Simulation summary

Formula, Space group, Theory, V/N [A^3/atom]
Co3Ni2Si10 (cobalt nickel silicide), Immm, SevenNet-l3i5 (machine-learned potential), 12.9